First-principles data

Compound & Space group & Method & Remark & VRH shear modulus G [GPa] & Hill Young's modulus EH [GPa] & Poisson's ratio νH in the Hill approximation & Polycrystalline P-wave velocity [km/s] & Transverse elastic wave velocity in the polycrystal [km/s] & θD from the mean sound velocity [K] \\
\hline
BiGaTe & No. 62 & PET-OMat-S (machine-learned potential) & doubtful: it relaxed to a cell whose proportions differ from the given one's by over 8% & 12.48 & 30.55 & 0.224 & 2.282 & 1.361 & 139.3 \\